Calculated properties

Crystal; Symmetry; System; Functional; Remark; A_iso(⁶⁹Ga) [MHz]; Anisotropic part (A∥ − a_iso)/2 of the ⁶⁹Ga hyperfine interaction [MHz]
wurtzite GaN; P63mc; Li on Ga's site, charge 0, spin 1, about Cs symmetry, nucleus: Ga with 4 N at 1.89 to 1.97 Å, 3.86 Å from the atom with the most spin, mean of 2 alike; hybrid DFT (HSE06); the isotropic part lacks core polarization; -5.36; 0.21